Simulation summary

transition-state theory on r2SCAN+rVV10 run on BSG (Si₃₀B₈O₇₂, B:Si = 4:15), one CO2 molecule, at one cell's bottleneck, in a ring of 6 Si, 2 B and 8 O atoms, centred 1.98 Å from the nearest atom of the undisturbed glass, closest contact C to O 2.32 Å (remark: not checked against measurements; the glass is a bond-switching model; uncertain by an order of magnitude or more; a real film may be far more permeable) finished: log10(P in mol/m/s/Pa) for the given cell, dilute-gas regime, 200 °C = -24.1, log10(P in mol/m/s/Pa) for the given cell, dilute-gas regime, 400 °C = -21.7, log10(P in mol/m/s/Pa) for the given cell, dilute-gas regime, 900 °C = -19.0
transition-state theory on r2SCAN+rVV10 run on amorphous Al3O3N, one triplet O2 molecule, at one cell's bottleneck, in a ring of 5 Al and 5 O atoms, centred 1.22 Å from the nearest atom of the undisturbed glass, closest contact O to O 1.98 Å (remark: not checked against measurements; a learned potential made the glass; bonds of the glass change; the search can miss sites where the gas takes an electron or reacts; for the intact gas, which may also react with the glass; the gas is partly an ion, which semilocal DFT favours; some of the gas's spin passes to the glass; a lower path may be missing; uncertain by an order of magnitude or more; a real film may be far more permeable) finished: log10(P in mol/m/s/Pa) for the given cell, dilute-gas regime, 25 °C = -104.4, log10(P in mol/m/s/Pa) for the given cell, dilute-gas regime, 200 °C = -71.8, log10(P in mol/m/s/Pa) for the given cell, dilute-gas regime, 400 °C = -55.2
transition-state theory on r2SCAN+rVV10 run on silicon-rich hydrogenated amorphous silicon nitride (SiN:H) with 13% H (modelled as Si52N56H16), one NH3 molecule, at one cell's bottleneck, in a ring of 8 Si and 7 N atoms, centred 1.47 Å from the nearest atom of the undisturbed glass, closest contact H to H 1.57 Å (remark: not checked against measurements; the glass is a bond-switching model; for the intact gas, which may also react with the glass; one of the path's saddles is unconfirmed, so the barrier may be too low; a lower path may be missing; uncertain by an order of magnitude or more; a real film may be far more permeable) finished: log10(P in mol/m/s/Pa) for the given cell, dilute-gas regime, 200 °C = -51.3, log10(P in mol/m/s/Pa) for the given cell, dilute-gas regime, 400 °C = -40.8